Simulation summary

* ordered ZnS$_{0.25}$Se$_{0.25}$Te$_{0.5}$ (C2/m, monoclinic): GGA-PBEsol DOS within ~0.2 eV of E<sub>F</sub> 0.274 states/eV per atom
* Pb2HgSSe2 (Cmc21): LDA volume 26 Å3/atom
* Ni<sub>3</sub>PdPtMn<sub>5</sub> (Amm2): r²SCAN magnetic moment per atom 2.3 μB per atom
* RuPu (Pm-3m), +2.4% uniaxial strain along [110]: PBEsol+SOC (remark: doubtful) magnetic moment per atom 1.9 μB per atom
* In<sub>2</sub>Al<sub>3</sub>Y<sub>3</sub>N<sub>8</sub> (P2/m): LAK calculated lowest direct bandgap 2.760 eV
* PdRuHf<sub>2</sub>P<sub>2</sub> (Ama2): HSE06 formation energy from the elements -1.0 eV/atom
* C10H8As3O6V (C2): HSE06+D3(BJ) (remark: doubtful) hole effective mass m<sub>h</sub>* harmonically averaged over directions 4.209 mₑ
* Y<sub>4</sub>Sr<sub>4</sub>Ba (I4/mmm): vdW-DF3-opt2 volume 40 Å3/atom
* Ir<sub>2</sub>ScHf (Pm-3m): HSE06 (remark: doubtful: it includes the strain energy of another functional's geometry) formation energy from the elements -1.1 eV/atom
* AlCu<sub>3</sub> (P6<sub>3</sub>/mmc): MS-PBEl volume 12 Å3/atom
* GaAl2P3 (P3m1): GLLB-SC hole effective mass m<sub>h</sub>* harmonically averaged over directions 0.326 mₑ
* AlGaMgSe<sub>2</sub>TeS (P1): GW (G0W0@r²SCAN) calculated lowest direct bandgap 3.364 eV
* PtBaTeS<sub>6</sub> (P-31c): GGA-PBEsol hole effective mass m<sub>h</sub>* harmonically averaged over directions 1.670 mₑ, E − E(P312 ordering) 0.304 meV atom⁻¹
* UBi2O6 (P-3m1), +1.5% biaxial strain in the (0001) plane: r²SCAN ΔE vs. the undeformed cell 4.742 meV atom⁻¹, average of the two in-plane principal stresses (tension taken as positive) 3.586 GPa
* CsCl-type MnNi, -2% uniaxial strain along [001]: GGA-PBEsol magnetic moment per atom 2.1 μB per atom
* AlCo<sub>4</sub>Mn<sub>2</sub>Ge (P4/mmm), +3% uniaxial strain along [001]: WC calculated band gap 0.0 eV